Simulation summary

[DFT-r2SCAN] amorphous In-Ga-Zn oxide (In:Ga:Zn = 4:2:3), O atom (bonded to 4 In; 2.61 Å from the defect) at an O vacancy holding one H (charge -1; as H on metal; the missing O was bonded to 2 In and 1 Ga; nearest metals In at 1.8 Å, In at 1.8 Å, Ga at 2.1 Å, In at 3.1 Å and Ga at 3.2 Å) (remark: such values missed their lab check; a learned potential made the glass; it may ionize in a larger cell; metals trap two of the electrons, and in HSE06 such forms are almost never as stable as charge +1): ¹⁷O quadrupole coupling constant (C_Q) = 1.93 MHz, quadrupolar asymmetry = 0.48